Calculated properties

crystal	space group	case	functional	net spin on the atom (in its Voronoi cell) [electrons]
4H-carborundum	P63mc, No. 186	Be-for-C substitution (Be_C), 4H polytype, charge -1, spin 1/2, on the quasi-cubic site of C, about Cs symmetry, nucleus: Si with 4 C at 1.86 to 1.90 Å, 4.81 Å from the atom with the most spin, mean of 2 alike	r²SCAN on HSE06 geometries	0.005
monoclinic HfO2	P21/c	La on Hf's site next to Nb on Hf's site, charge -1, spin 1/2, about C1 symmetry, nucleus: Hf with 7 O at 2.06 to 2.26 Å, 3.42 Å from the atom with the most spin	DD-PBE0 on HSE06 geometries	0.005